When a defect pair of a silicon-for-aluminum substitution and a hydrogen interstitial in sapphire (alumina) (spin-polarized, total moment 0 μB at charge state 0 and 1 μB at charge state -1) is calculated with r2SCAN (remark: from an extrapolated curve; such barriers missed their lab check, and real ones can be far lower), the classical capture barrier from the configuration-coordinate curves (electron capture at charge 0) is 0.01 eV, the Marcus capture barrier (electron capture at charge 0) is 0.00 eV and the Marcus capture barrier (hole capture at charge -1) is 2.20 eV. We ran HISS on a vanadium-for-gallium substitution in beta-gallium oxide [C2/m, no. 12] (6-fold O-coordinated Ga site, mean distance 2.00 Å, total magnetic moment 0 μB for q = +2 and 1 μB for q = +1, metastable configuration for q = +2) (remark: from an extrapolated curve; such barriers missed their lab check, and real ones can be far lower) and found that its classical capture barrier from the configuration-coordinate curves (electron capture at charge +2) is 1.55 eV. When a defect pair of a nitrogen-for-oxygen substitution and a missing oxygen atom in monoclinic hafnium oxide [P2₁/c, no. 14] (on O bonded to 3 Hf at 2.08 Å on average and O bonded to 3 Hf at 2.08 Å on average, magnetization 1 μB per cell at charge +2 and 0 μB per cell at charge +1, not the lowest-energy form at charge +1) is calculated with r2SCAN (remark: one charge is never the lowest (negative U); the host also self-traps holes; from an extrapolated curve; such barriers missed their lab check, and real ones can be far lower), the classical capture barrier from the configuration-coordinate curves (hole capture at charge +1) is 0.00 eV. We ran HSE06 on Pt on Ti's site in tetragonal SrTiO3 [I4/mcm] (net spin 1 μB at charge +1 and 0 μB at charge 0) (remark: the carrier changes its orbital on the way; depends on the cell's size; may include a distortion of the host itself; such barriers missed their lab check, and real ones can be far lower) and found that its classical capture barrier from the configuration-coordinate curves (electron capture at charge +1) is 1.14 eV, its Marcus capture barrier (electron capture at charge +1) is 1.20 eV and its Marcus capture barrier (hole capture at charge 0) is 0.02 eV. We ran r2SCAN on a defect pair of substitutional nitrogen and substitutional tin in silicon (spin-polarized, total moment 1 μB at charge state 0 and 0 μB at charge state -1) (remark: such barriers missed their lab check, and real ones can be far lower) and found that its classical capture barrier from the configuration-coordinate curves (electron capture at charge 0) is 0.02 eV, its Marcus capture barrier (electron capture at charge 0) is 0.02 eV and its Marcus capture barrier (hole capture at charge -1) is 0.43 eV. We ran DD-r²SCAN on a defect pair of an arsenic-for-nitrogen substitution and a native nitrogen interstitial in gallium nitride (spin-polarized, total moment 1 μB at charge state +2 and 0 μB at charge state +1) (remark: it has rearranged away from the named sites; one charge is never the lowest (negative U); the pair isn't bound at some charges; such barriers missed their lab check, and real ones can be far lower) and found that its classical capture barrier from the configuration-coordinate curves (electron capture at charge +2) is 1.02 eV, its Marcus capture barrier (electron capture at charge +2) is 1.14 eV, its classical capture barrier from the configuration-coordinate curves (hole capture at charge +1) is 0.28 eV and its Marcus capture barrier (hole capture at charge +1) is 0.21 eV. We ran r2SCAN on a defect pair of a missing silicon atom and a fluorine interstitial in 4H-silicon carbide [P6₃mc, no. 186] (Si_k site, net magnetic moment 2 μB when the charge is -1 and 1 μB when it is -2) (remark: the spin is unsure; the carrier changes its orbital on the way; from an extrapolated curve; such barriers missed their lab check, and real ones can be far lower) and found that its classical capture barrier from the configuration-coordinate curves (electron capture at charge -1) is 0.01 eV. When a defect pair of a zinc-for-gallium substitution and a missing arsenic atom in gallium arsenide (spin-polarized, total moment 0 μB at charge state +2 and 1 μB at charge state +1) is calculated with HISS (remark: one charge is never the lowest (negative U); from an extrapolated curve; such barriers missed their lab check, and real ones can be far lower), the classical capture barrier from the configuration-coordinate curves (hole capture at charge +1) is 0.00 eV.